First-principles data

Calculations on the gas-phase reaction CdCl2 → CdCl + Cl with a collision-limit estimate on ωB97M-V//PBE0-D3(BJ) (remark: not checked against measurements) yield an upper-limit estimate of log10(k∞ / s⁻¹) at T = 200 °C of -25.8, an upper-limit estimate of log10(k∞ / s⁻¹) at T = 300 °C of -18.3 and an upper-limit estimate of log10(k∞ / s⁻¹) at T = 400 °C of -13.1. With a collision-limit estimate on CCSD(T)//PBE0-D3(BJ), we obtain for the gas-phase reaction [YF3]2 → 2 YF3 (remark: not checked against measurements) an upper-limit estimate of log10(k∞ / s⁻¹) at T = 200 °C of -10.8, an upper-limit estimate of log10(k∞ / s⁻¹) at T = 300 °C of -5.7 and an upper-limit estimate of log10(k∞ / s⁻¹) at T = 400 °C of -2.2. With a collision-limit estimate on ωB97M-V//PBE0-D3(BJ), we obtain for the gas-phase reaction MoBr2 → MoBr + Br (remark: not checked against measurements) an upper-limit estimate of log10(k∞ / s⁻¹) at T = 200 °C of -18.8, an upper-limit estimate of log10(k∞ / s⁻¹) at T = 300 °C of -12.8 and an upper-limit estimate of log10(k∞ / s⁻¹) at T = 400 °C of -8.6. Calculations on the gas-phase reaction Mg(vinyl)2 → Mg(vinyl) + vinyl with a collision-limit estimate on ωB97M(2)//PBE0-D3(BJ) (remark: not checked against measurements) yield an upper-limit estimate of log10(k∞ / s⁻¹) at T = 200 °C of -14.8, an upper-limit estimate of log10(k∞ / s⁻¹) at T = 300 °C of -9.0 and an upper-limit estimate of log10(k∞ / s⁻¹) at T = 400 °C of -4.9. With a collision-limit estimate on PBE0-D3(BJ), we obtain for the gas-phase reaction IrCl2 → IrCl + Cl (remark: not checked against measurements; spin-orbit coupling is treated only roughly) an upper-limit estimate of log10(k∞ / s⁻¹) at T = 200 °C of -27.6, an upper-limit estimate of log10(k∞ / s⁻¹) at T = 300 °C of -19.8 and an upper-limit estimate of log10(k∞ / s⁻¹) at T = 400 °C of -14.4. With a collision-limit estimate on ωB97M-V//PBE0-D3(BJ), we obtain for the gas-phase reaction InI → In + I (remark: not checked against measurements; spin-orbit coupling is treated only roughly) an upper-limit estimate of log10(k∞ / s⁻¹) at T = 200 °C of -18.4, an upper-limit estimate of log10(k∞ / s⁻¹) at T = 300 °C of -12.7 and an upper-limit estimate of log10(k∞ / s⁻¹) at T = 400 °C of -8.7. With a collision-limit estimate on ωB97M(2)//PBE0-D3(BJ), we obtain for the gas-phase reaction Mo(OH)4 → Mo(OH)3 + OH (remark: not checked against measurements) an upper-limit estimate of log10(k∞ / s⁻¹) at T = 200 °C of -21.6, an upper-limit estimate of log10(k∞ / s⁻¹) at T = 300 °C of -14.7 and an upper-limit estimate of log10(k∞ / s⁻¹) at T = 400 °C of -9.9. With a collision-limit estimate on CCSD(T)//PBE0-D3(BJ), we obtain for the gas-phase reaction Ti(NMe2)2(OH)2 → Ti(NMe2)2(OH) + OH (remark: not checked against measurements) an upper-limit estimate of log10(k∞ / s⁻¹) at T = 200 °C of -34.3, an upper-limit estimate of log10(k∞ / s⁻¹) at T = 300 °C of -25.1 and an upper-limit estimate of log10(k∞ / s⁻¹) at T = 400 °C of -18.7. With a collision-limit estimate on r²SCAN-D4//PBE0-D3(BJ), we obtain for the gas-phase reaction W(PF3)3 → W(PF3)2 + PF3 (remark: not checked against measurements) an upper-limit estimate of log10(k∞ / s⁻¹) at T = 200 °C of -10.3, an upper-limit estimate of log10(k∞ / s⁻¹) at T = 300 °C of -4.7 and an upper-limit estimate of log10(k∞ / s⁻¹) at T = 400 °C of -0.9. With a collision-limit estimate on ωB97M-V//PBE0-D3(BJ), we obtain for the gas-phase reaction [Be(OiPr)2]2 → 2 Be(OiPr)2 (remark: not checked against measurements) an upper-limit estimate of log10(k∞ / s⁻¹) at T = 200 °C of -4.7, an upper-limit estimate of log10(k∞ / s⁻¹) at T = 300 °C of -0.1 and an upper-limit estimate of log10(k∞ / s⁻¹) at T = 400 °C of 3.2. With a collision-limit estimate on ωB97M(2)//PBE0-D3(BJ), we obtain for the gas-phase reaction SiH2(NHtBu)2 → SiH2(NHtBu) + NHtBu (remark: not checked against measurements) an upper-limit estimate of log10(k∞ / s⁻¹) at T = 200 °C of -26.1, an upper-limit estimate of log10(k∞ / s⁻¹) at T = 300 °C of -17.8 and an upper-limit estimate of log10(k∞ / s⁻¹) at T = 400 °C of -12.0. With a collision-limit estimate on PBE0-D3(BJ), we obtain for the gas-phase reaction [Sn(OEt)4]2 → 2 Sn(OEt)4 (remark: not checked against measurements) an upper-limit estimate of log10(k∞ / s⁻¹) at T = 200 °C of 6.0, an upper-limit estimate of log10(k∞ / s⁻¹) at T = 300 °C of 8.6 and an upper-limit estimate of log10(k∞ / s⁻¹) at T = 400 °C of 10.3. Calculations on the gas-phase reaction Ni(CO)3(thf) → Ni(CO)2(thf) + CO (thf: tetrahydrofuran) with a collision-limit estimate on CCSD(T)//PBE0-D3(BJ) (remark: not checked against measurements) yield an upper-limit estimate of log10(k∞ / s⁻¹) at T = 200 °C of 5.0, an upper-limit estimate of log10(k∞ / s⁻¹) at T = 300 °C of 7.2 and an upper-limit estimate of log10(k∞ / s⁻¹) at T = 400 °C of 8.8. With a collision-limit estimate on r²SCAN-D4//PBE0-D3(BJ), we obtain for the gas-phase reaction CuI → Cu + I (remark: not checked against measurements) an upper-limit estimate of log10(k∞ / s⁻¹) at T = 200 °C of -15.9, an upper-limit estimate of log10(k∞ / s⁻¹) at T = 300 °C of -10.6 and an upper-limit estimate of log10(k∞ / s⁻¹) at T = 400 °C of -6.9. Calculations on the gas-phase reaction CoCp(CO)2 → Co(CO)2 + Cp with a collision-limit estimate on ωB97M(2)//PBE0-D3(BJ) (remark: not checked against measurements; far from the other functionals) yield an upper-limit estimate of log10(k∞ / s⁻¹) at T = 200 °C of -32.6, an upper-limit estimate of log10(k∞ / s⁻¹) at T = 300 °C of -23.5 and an upper-limit estimate of log10(k∞ / s⁻¹) at T = 400 °C of -17.1. Calculations on the gas-phase reaction SiF(OMe)3 → SiF(OMe)2 + OMe with a collision-limit estimate on r²SCAN-D4//PBE0-D3(BJ) (remark: not checked against measurements) yield an upper-limit estimate of log10(k∞ / s⁻¹) at T = 200 °C of -33.4, an upper-limit estimate of log10(k∞ / s⁻¹) at T = 300 °C of -24.1 and an upper-limit estimate of log10(k∞ / s⁻¹) at T = 400 °C of -17.6. Calculations on the gas-phase reaction Se(iPr)Cl → SeCl + iPr with a collision-limit estimate on r²SCAN-D4//PBE0-D3(BJ) (remark: not checked against measurements) yield an upper-limit estimate of log10(k∞ / s⁻¹) at T = 200 °C of -6.2, an upper-limit estimate of log10(k∞ / s⁻¹) at T = 300 °C of -1.8 and an upper-limit estimate of log10(k∞ / s⁻¹) at T = 400 °C of 1.3. With a collision-limit estimate on PBE0-D3(BJ), we obtain for the gas-phase reaction SnMe3I → SnMe3 + I (remark: not checked against measurements) an upper-limit estimate of log10(k∞ / s⁻¹) at T = 200 °C of -16.0, an upper-limit estimate of log10(k∞ / s⁻¹) at T = 300 °C of -10.3 and an upper-limit estimate of log10(k∞ / s⁻¹) at T = 400 °C of -6.3. Calculations on the gas-phase reaction Co(hfac)3 → Co(hfac)2 + hfac (hfac: hexafluoroacetylacetonato) with a collision-limit estimate on ωB97M-V//PBE0-D3(BJ) (remark: not checked against measurements; the functionals disagree widely) yield an upper-limit estimate of log10(k∞ / s⁻¹) at T = 200 °C of 2.5, an upper-limit estimate of log10(k∞ / s⁻¹) at T = 300 °C of 6.2 and an upper-limit estimate of log10(k∞ / s⁻¹) at T = 400 °C of 8.8. Calculations on the gas-phase reaction BCl2(NMe2) → BCl2 + NMe2 with a collision-limit estimate on PBE0-D3(BJ) (remark: not checked against measurements) yield an upper-limit estimate of log10(k∞ / s⁻¹) at T = 200 °C of -35.8, an upper-limit estimate of log10(k∞ / s⁻¹) at T = 300 °C of -26.1 and an upper-limit estimate of log10(k∞ / s⁻¹) at T = 400 °C of -19.3. With a collision-limit estimate on r²SCAN-D4//PBE0-D3(BJ), we obtain for the gas-phase reaction InF3(NCMe) → InF3 + MeCN (NCMe: acetonitrile) (remark: not checked against measurements) an upper-limit estimate of log10(k∞ / s⁻¹) at T = 200 °C of 4.8, an upper-limit estimate of log10(k∞ / s⁻¹) at T = 300 °C of 6.9 and an upper-limit estimate of log10(k∞ / s⁻¹) at T = 400 °C of 8.4. Calculations on the gas-phase reaction Y(NEtMe)3 → Y(NEtMe)2 + NEtMe with a collision-limit estimate on ωB97M-V//PBE0-D3(BJ) (remark: not checked against measurements) yield an upper-limit estimate of log10(k∞ / s⁻¹) at T = 200 °C of -18.2, an upper-limit estimate of log10(k∞ / s⁻¹) at T = 300 °C of -11.4 and an upper-limit estimate of log10(k∞ / s⁻¹) at T = 400 °C of -6.6. Calculations on the gas-phase reaction TaCpCl4 → TaCl4 + Cp with a collision-limit estimate on ωB97M(2)//PBE0-D3(BJ) (remark: not checked against measurements) yield an upper-limit estimate of log10(k∞ / s⁻¹) at T = 200 °C of -11.6, an upper-limit estimate of log10(k∞ / s⁻¹) at T = 300 °C of -5.9 and an upper-limit estimate of log10(k∞ / s⁻¹) at T = 400 °C of -1.9. With a collision-limit estimate on ωB97M-V//PBE0-D3(BJ), we obtain for the gas-phase reaction ZnMe(hfac) → ZnMe + hfac (hfac: hexafluoroacetylacetonato) (remark: not checked against measurements) an upper-limit estimate of log10(k∞ / s⁻¹) at T = 200 °C of -28.4, an upper-limit estimate of log10(k∞ / s⁻¹) at T = 300 °C of -20.0 and an upper-limit estimate of log10(k∞ / s⁻¹) at T = 400 °C of -14.2. Calculations on the gas-phase reaction AlMe2(NCO) → AlMe2 + NCO with a collision-limit estimate on CCSD(T)//PBE0-D3(BJ) (remark: not checked against measurements) yield an upper-limit estimate of log10(k∞ / s⁻¹) at T = 200 °C of -40.1, an upper-limit estimate of log10(k∞ / s⁻¹) at T = 300 °C of -29.9 and an upper-limit estimate of log10(k∞ / s⁻¹) at T = 400 °C of -22.7. With a collision-limit estimate on ωB97M-V//PBE0-D3(BJ), we obtain for the gas-phase reaction AlMe2(OtBu) → AlMe2 + OtBu (remark: not checked against measurements) an upper-limit estimate of log10(k∞ / s⁻¹) at T = 200 °C of -36.1, an upper-limit estimate of log10(k∞ / s⁻¹) at T = 300 °C of -26.4 and an upper-limit estimate of log10(k∞ / s⁻¹) at T = 400 °C of -19.6. With a collision-limit estimate on CCSD(T)//PBE0-D3(BJ), we obtain for the gas-phase reaction [Mg(NHMe)2]2 → 2 Mg(NHMe)2 (remark: not checked against measurements) an upper-limit estimate of log10(k∞ / s⁻¹) at T = 200 °C of -9.0, an upper-limit estimate of log10(k∞ / s⁻¹) at T = 300 °C of -4.0 and an upper-limit estimate of log10(k∞ / s⁻¹) at T = 400 °C of -0.5. Calculations on the gas-phase reaction [V(OH)4]2 → 2 V(OH)4 with a collision-limit estimate on PBE0-D3(BJ) (remark: not checked against measurements; a ground state's spin is unsure; at the collision or kT/h limit) yield an upper-limit estimate of log10(k∞ / s⁻¹) at T = 400 °C of 13.1. Calculations on the gas-phase reaction PEt → P + Et with a collision-limit estimate on ωB97M(2)//PBE0-D3(BJ) (remark: not checked against measurements) yield an upper-limit estimate of log10(k∞ / s⁻¹) at T = 200 °C of -11.0, an upper-limit estimate of log10(k∞ / s⁻¹) at T = 300 °C of -6.2 and an upper-limit estimate of log10(k∞ / s⁻¹) at T = 400 °C of -2.8. With a collision-limit estimate on CCSD(T)//PBE0-D3(BJ), we obtain for the gas-phase reaction RhCl2 → RhCl + Cl (remark: not checked against measurements; spin-orbit coupling is treated only roughly; the program warned about an electronic state) an upper-limit estimate of log10(k∞ / s⁻¹) at T = 200 °C of -12.7, an upper-limit estimate of log10(k∞ / s⁻¹) at T = 300 °C of -7.6 and an upper-limit estimate of log10(k∞ / s⁻¹) at T = 400 °C of -4.0. With a collision-limit estimate on ωB97M(2)//PBE0-D3(BJ), we obtain for the gas-phase reaction Co(iPr-fmd)3 → Co(iPr-fmd)2 + iPr-fmd (iPr-fmd: N,N'-diisopropylformamidinato) (remark: not checked against measurements; the functionals disagree widely; far from the other functionals) an upper-limit estimate of log10(k∞ / s⁻¹) at T = 200 °C of -2.9, an upper-limit estimate of log10(k∞ / s⁻¹) at T = 300 °C of 1.8 and an upper-limit estimate of log10(k∞ / s⁻¹) at T = 400 °C of 5.0. Calculations on the gas-phase reaction GeCl3(hfac) → GeCl3 + hfac (hfac: hexafluoroacetylacetonato) with a collision-limit estimate on PBE0-D3(BJ) (remark: not checked against measurements) yield an upper-limit estimate of log10(k∞ / s⁻¹) at T = 200 °C of -9.5, an upper-limit estimate of log10(k∞ / s⁻¹) at T = 300 °C of -4.2 and an upper-limit estimate of log10(k∞ / s⁻¹) at T = 400 °C of -0.4.